* SiC (F-43m), In on Si's site at the C core of the 90° Shockley partial, Burgers vector 1/6⟨112⟩, line along ⟨110⟩, glide plane (111), core structure: glide set, with the double-period reconstruction, one defect per 12.3 Å of line: DFT-r2SCAN nearest-neighbor distance of In at the dislocation core, charge state -1 2.15 Å, Löwdin charge on In at the dislocation core in charge state -1 0.69 e, separation between the most favourable binding site and the centre of the dislocation core in charge state -1 3.6 Å, excess Voronoi volume of its most stable site in the clean dislocation core, for charge state -1 6.6 %
* Pd (Fm-3m), In on Pd's site at the 1/2⟨110⟩ edge dislocation, Burgers vector 1/2⟨110⟩, line along ⟨112⟩, glide plane (111), one defect per 9.5 Å of line: DFT-PBEsol nearest-neighbor distance of In in the bulk 2.76 Å, Lowdin charge of In, bulk -0.56 e